GaMg3 [Pm-3m] by GGA-PBEsol → volume 20.0 Å³ per atom
B3As2Sb [Imm2], -1.2% biaxial strain in the (010) plane by r²SCAN → volume 14.8 Å³ per atom
SnGa2PdCa [I4mm] by HSE → volume 21.2 Å³ per atom
Y4AsN3 [Pm-3m] by vdW-DF2 → volume 18.4 Å³ per atom
LuNaK2F6 [I4/m] by r²SCAN → volume 15.9 Å³ per atom
Al8CdCaO14 [C2], +1.5% uniaxial strain along [010] by r²SCAN → volume 12.4 Å³ per atom
ScAuS2 [R-3m] by GGA-PBEsol → volume 22.0 Å³ per atom
ScCa2O3 [Immm] by GGA-PBEsol → volume 12.4 Å³ per atom
CdMg2O3 [P-3m1], +0.8% biaxial strain in the (10-10) plane by PET-MAD-S 1.6 (machine-learned potential) → volume 10.7 Å³ per atom
KRb2Cu3P2 [R-3m] by PET-MAD-S 1.6 (machine-learned potential) → volume 25.4 Å³ per atom
Cs2KBr3 [P-3m1] by r²SCAN → volume 44.3 Å³ per atom
NbSc2KO6 [C2/m] by HSE → volume 12.6 Å³ per atom
W3Rh5 [Amm2], at 3 GPa by GGA-PBEsol → volume 14.0 Å³ per atom
ScZn2 [P6/mmm], -2% biaxial strain in the (0001) plane by GGA-PBEsol → volume 16.3 Å³ per atom
Ru2Ta [P-6m2] by PET-OMAD-S (machine-learned potential) → volume 14.7 Å³ per atom
Pt4Sb [I4/m] by LDA → volume 16.0 Å³ per atom
TaGa2AsO8 [Cmmm], -3.6% biaxial strain in the (010) plane by r²SCAN → volume 9.7 Å³ per atom
RbBeCl3 [Cmc21], +1.6% uniaxial strain along [001] by r²SCAN → volume 27.2 Å³ per atom
NbW2C2Si [Cm] by GGA-PBEsol → volume 12.3 Å³ per atom
AuLiCl2 [I-42d] by r2SCAN+D3(BJ) → volume 22.4 Å³ per atom
Ir2SrGe2 [Fmmm] by PET-OMAD-S (machine-learned potential) → volume 18.6 Å³ per atom
Y2SiSe [P4/mmm] by LDA → volume 22.9 Å³ per atom
AlGaSrTe2S2 [Pnc2] by r²SCAN → volume 29.1 Å³ per atom
SnIn2Al2O8 [C2/m] by PBEsol+D3 → volume 12.7 Å³ per atom